Computed values

Compound & Space group & Case & Functional & Remark & Surface energy [J/m2] \\
\hline
SrCu2Al9 & I41/amd & (001) surface & r2SCAN & - & 0.78 \\
CdAlSbSe & Pca21, orthorhombic & (010)-oriented surface & r2SCAN+rVV10 & - & 0.36 \\
LiZn2GaS4 & I-42m, tetragonal & (101)-oriented surface & r2SCAN+rVV10 & - & 0.76 \\
Heusler YbAu2In & - & (211)-oriented surface & PBEsol & - & 1.01 \\
Pd4Se & P-421c, tetragonal & (110)-oriented surface & r2SCAN & - & 1.18 \\
Mn2Fe3Ga3 & C2/m, monoclinic & (010)-oriented surface & r2SCAN & - & 1.36 \\
NdPtSi & I41md & (112) surface & r2SCAN & - & 1.23 \\
BiScO4 & P2/c, monoclinic & (101)-oriented surface & r2SCAN & - & 1.06 \\
Nb6Mo5Os & Immm, orthorhombic & (112)-oriented surface & r2SCAN & - & 3.11 \\
Zr2GeN & P63/mmc & (21-30) surface & PBEsol & - & 1.79 \\
Nb3SiN & Cmcm & (130) surface & r2SCAN & - & 1.61 \\
zinc blende boron monophosphide & - & (111)-oriented surface & r2SCAN & may be polar & 2.73 \\
Y2InGe2 & P4/mbm, tetragonal & (310)-oriented surface & r2SCAN & - & 0.88 \\
SrPt6B4 & P-3m1 & (11-20) surface & r2SCAN & - & 1.17 \\
Li3SbS4 (lithium tetrathioantimonate) & Pmn21, orthorhombic & (230)-oriented surface & r2SCAN & - & 0.26 \\
VCr2C & Cmcm, orthorhombic & (023)-oriented surface, no spin & r2SCAN & - & 3.32 \\